## TaVNbCN2 (space group Amm2), +3% biaxial strain in the (010) plane
SCAN results
density of states within about 0.4 eV of the Fermi level: 0.281 states/eV per atom

## PdS<sub>2</sub> (space group No. 61), -1% uniaxial strain along [001]
PBE+D3(BJ) results
remark: doubtful
density of states within about 0.4 eV of the Fermi level: 0.219 states/eV per atom

## four-layer hexagonal RuBaO<sub>3</sub>, +1% biaxial strain in the (0001) plane
PBEsol results
remark: doubtful
density of states within about 0.4 eV of the Fermi level: 0.598 states/eV per atom
energy relative to the unstrained cell: 2.088 meV/atom

## Si<sub>2</sub>CGe (space group No. 156), at 16 GPa
optB86b-vdW results
density of states within about 0.4 eV of the Fermi level: 0.249 states/eV per atom

## Mo<sub>2</sub>W<sub>2</sub>Ge<sub>3</sub>Si<sub>5</sub> (space group No. 6)
PBEsol results
remark: doubtful: the average over energy may be far from the value at the Fermi level itself, and can even change the other way
density of states within about 0.4 eV of the Fermi level: 0.169 states/eV per atom

## WMoSe2Te2 (space group Pm), +2% uniaxial strain along [100], other dimensions held
rev-vdW-DF2 results
density of states within about 0.4 eV of the Fermi level: 0.329 states/eV per atom
energy relative to the unstrained cell: 4.563 meV/atom
uniaxial stress, positive in tension: 3.133 GPa

## InTa<sub>4</sub>Te<sub>4</sub>Se<sub>4</sub> (space group No. 216)
PBEsol results
remark: doubtful: the average over energy may be far from the value at the Fermi level itself, and can even change the other way
density of states within about 0.4 eV of the Fermi level: 0.595 states/eV per atom

## Pb2Cd3ZnSe6 (space group P4/mmm), at 0.5 GPa
PBEsol results
density of states within about 0.4 eV of the Fermi level: 0.197 states/eV per atom